Computed values

We ran r2SCAN on B2 NiMn in Pm3̄m (uniaxially strained by -2% along [001]) and found that its DOS within ~0.2 eV of EF is 0.527 states/eV per atom, its average electron speed at the Fermi level is 4.193 10⁵ m/s, its degree of spin polarisation around EF is -39.15 %, its largest single-site spin moment (m_max) is 3.863 Bohr magnetons and its σ (uniaxial, tension positive) is -2.488 GPa.
When Fe1 I4 in I4̄2m is calculated with HSE06+D3(BJ) (remark: doubtful: it relaxed to a cell whose proportions differ from the given one's by over 8%), the DOS within ~0.2 eV of EF is 0.427 states/eV per atom, the degree of spin polarisation around EF is 83.23 % and the largest single-site spin moment (m_max) is 3.832 Bohr magnetons.
We ran r2SCAN on C2 N1 Y6 in C2/m (-1.5% equibiaxial strain in (010)) and found that its DOS within ~0.2 eV of EF is 0.659 states/eV per atom, its ΔE vs. the undeformed cell is 5.257 meV atom⁻¹ and its ⟨σ∥⟩ (tension positive) is -2.525 GPa.
When Co1 Pd4 Ru1 Si3 in Amm2 is calculated with PBEsol, the DOS within ~0.2 eV of EF is 0.716 states/eV per atom, the G_VRH is 41.15 GPa, the Hill-averaged Young's modulus is 115.8 GPa, the νH is 0.407, the polycrystalline longitudinal sound velocity is 5.311 km s⁻¹ and the transverse wave speed cT in a polycrystalline solid is 2.103 km s⁻¹.
We ran PBEsol+D3(BJ)+SOC on Ag4 C1 S1 Sr1 in P6̄m2 and found that its DOS within ~0.2 eV of EF is 0.269 states/eV per atom.
We ran HSE06 on Nb2Pt in P4/nmm and found that its DOS within ~0.2 eV of EF is 0.627 states/eV per atom.
When Ag1 Cl6 Cu1 in R3̄ (under 4.5 GPa pressure) is calculated with r2SCAN, the DOS within ~0.2 eV of EF is 0.834 states/eV per atom.
When C1 Ga1 V2 in P6₃/mmc (+1% equibiaxial strain in (0001)) is calculated with r2SCAN+D3(BJ)-ATM+SOC, the DOS within ~0.2 eV of EF is 0.557 states/eV per atom, the ΔE vs. the undeformed cell is 2.311 meV atom⁻¹ and the ⟨σ∥⟩ (tension positive) is 3.220 GPa.
We ran vdW-DF2 on ordered InAs₀.₂Sb₀.₈ in R3̄m (under 2 GPa pressure) and found that its DOS within ~0.2 eV of EF is 0.636 states/eV per atom.
When Ga5 Ru4 Zn1 in P4/mmm is calculated with HISS, the DOS within ~0.2 eV of EF is 0.234 states/eV per atom.
When TaIrCo4 in F-43m (+1.5% biaxial strain in the (001) plane, other dimensions held) is calculated with HISS, the DOS within ~0.2 eV of EF is 0.456 states/eV per atom, the degree of spin polarisation around EF is -29.38 % and the largest single-site spin moment (m_max) is 2.045 Bohr magnetons.
We ran r2SCAN on Ag1 Al5 Nb1 W2 in C2 and found that its DOS within ~0.2 eV of EF is 0.503 states/eV per atom.
We ran r2SCAN on Ge9 Pb1 in I4̄m2 (-0.5% equibiaxial strain in (100)) and found that its DOS within ~0.2 eV of EF is 0.038 states/eV per atom, its ΔE vs. the undeformed cell is 0.612 meV atom⁻¹ and its ⟨σ∥⟩ (tension positive) is -0.673 GPa.
When Ba1 S2 Y2 in I4/mmm is calculated with v2-sregTM, the DOS within ~0.2 eV of EF is 0.860 states/eV per atom.
We ran PBEsol on Cu2 Nb1 Ni2 Rh1 in Imm2 and found that its DOS within ~0.2 eV of EF is 0.701 states/eV per atom, its G_VRH is 105.3 GPa, its Hill-averaged Young's modulus is 274.3 GPa, its νH is 0.302, its polycrystalline longitudinal sound velocity is 6.087 km s⁻¹ and its transverse wave speed cT in a polycrystalline solid is 3.242 km s⁻¹.
When Pt3Te2 in R32 is calculated with HSE06, the DOS within ~0.2 eV of EF is 0.253 states/eV per atom.
We ran PBEsol on Fe1 Ir4 Ni4 in I4/mmm and found that its DOS within ~0.2 eV of EF is 1.215 states/eV per atom, its degree of spin polarisation around EF is 4.77 % and its largest single-site spin moment (m_max) is 2.357 Bohr magnetons.
When MAX-phase Ti₂GaC (uniaxially strained by +1.2% along [0001]) is calculated with LDA, the DOS within ~0.2 eV of EF is 0.352 states/eV per atom.
We ran r2SCAN on Au4 Mg2 Y1 in I4/mmm and found that its DOS within ~0.2 eV of EF is 0.420 states/eV per atom.
When LuScSi in I4/mmm (-2% biaxial strain in the (001) plane) is calculated with LDA, the DOS within ~0.2 eV of EF is 1.306 states/eV per atom.
We ran r2SCAN on Sc2PdSb3 in P-4m2 (+1.5% biaxial strain in the (001) plane, other dimensions held) and found that its DOS within ~0.2 eV of EF is 0.607 states/eV per atom, its ΔE vs. the undeformed cell is 6.163 meV atom⁻¹ and its ⟨σ∥⟩ (tension positive) is 2.772 GPa.
When Hf2Ni3CuAl2 in P3m1 (at 3 GPa) is calculated with PBEsol, the DOS within ~0.2 eV of EF is 0.466 states/eV per atom.
When Co2 Mo3 Ni1 Si3 in P3m1 (uniaxially strained by +1% along [11̄00]) is calculated with mBEEF, the DOS within ~0.2 eV of EF is 0.545 states/eV per atom.
We ran r2SCAN on C4 Cr4 Sc1 in I4/m (under 4 GPa pressure) and found that its DOS within ~0.2 eV of EF is 0.736 states/eV per atom.